DFT results

formula; space group; system; theory; remark; result
Ti3Cu2Al; P4/mmm; neutral Al vacancy, 24-atom cell; TM; -; electronic DOS in a window of about ±0.4 eV centered on the Fermi energy 1.232 states/eV per atom
TiMoS2Se2; Pm, #6; neutral antisite titanium on the molybdenum sublattice (next to 5 S and 1 Se), 24-atom cell; rVV10; -; electronic DOS in a window of about ±0.4 eV centered on the Fermi energy 0.467 states/eV per atom
SrCo2GeP; I4mm, #107; neutral antisite phosphorus on the cobalt sublattice, 25-atom cell; DFT-PBEsol; -; electronic DOS in a window of about ±0.4 eV centered on the Fermi energy 0.556 states/eV per atom
LaIr2Ga2; I4/mmm, #139; neutral gallium monovacancy, 25-atom cell; r²SCAN+SOC; -; electronic DOS in a window of about ±0.4 eV centered on the Fermi energy 0.513 states/eV per atom
Cu3Sn; P63/mmc, #194; beryllium atom occupying a tin lattice site, 1 in 6; DFT-PBEsol; -; electronic DOS in a window of about ±0.4 eV centered on the Fermi energy 0.291 states/eV per atom
SrPd2InSi; P4/nmm, #129; neutral strontium monovacancy, 30-atom cell; DFT-PBEsol; -; electronic DOS in a window of about ±0.4 eV centered on the Fermi energy 0.515 states/eV per atom
LaPt3B; P4mm, #99; gold atom occupying a platinum lattice site (9-fold site), 16.7% Au; DFT-HSE06; -; electronic DOS in a window of about ±0.4 eV centered on the Fermi energy 0.334 states/eV per atom
NpSbTe; P4/nmm, #129; -; DFT-r2SCAN; doubtful: the run may have ended in a false, metastable or unconverged electronic or spin state; "electronic DOS in a window of about ±0.4 eV centered on the Fermi energy 0.571 states/eV per atom; spin polarization ratio near the Fermi energy 65.92 %; highest spin moment of any atom 3.824 μ_B"